DFT results

We ran transition-state theory on ωB97M-V//r2SCAN+rVV10 on the reaction N-[C4H8O]* + Hf(MeCp)2Me(OMe) → N-Hf(MeCp)2(OMe)* + [C4H8O]Me* (Hf(MeCp)2Me(OMe) = methoxo(methyl)bis(methylcyclopentadienyl)hafnium) at a full inhibitor layer of butanal (bound by butanal → C4H8O*; 0.9 per nm²) on amorphous Si3N4 with 4.3 NH2 and 4.3 NH per nm² (1.16 nm² cell, gas at 10 Pa) (remark: not checked against measurements; a structure isn't fully relaxed; from a constrained structure, not a true saddle; its edge-sharing tetrahedra may be unusually reactive; one patch of a glass that a learned potential made; the slab has a lower form; with estimated vibrations) and found that its decadic logarithm of the rate coefficient in s⁻¹ for reaction out of the adsorbed state at 250 °C is -35.4.
When gaseous In(SH)3 (name: tris(sulfanyl)indium) is calculated with binary-encounter-Bethe (BEB) theory on Hartree-Fock orbitals with an ωB97M-V threshold (remark: not checked against measurements), the peak total electron-impact ionisation cross-section is 15.4 Å² and the electron impact energy at maximum σ$_{ion}$ is 64 eV.